Computed values

Task: estimate the HSE06 on r²SCAN geometries result for an O atom (bonded to 3 Ga; 3.95 Å from the defect) at interstitial H (charge -1; as H on metal; nearest metals Ga at 1.6 Å, Zn at 3.0 Å, In at 3.0 Å, Zn at 3.1 Å and Ga at 3.2 Å) in amorphous InGaZnO4 (cooled at 270 K/ps) (remark: such values missed their lab check; a learned potential made the glass; usually not the lowest form at this charge; includes a lasting rearrangement of the glass).
Answer: ¹⁷O NMR quadrupolar coupling parameter C_Q -4.46 MHz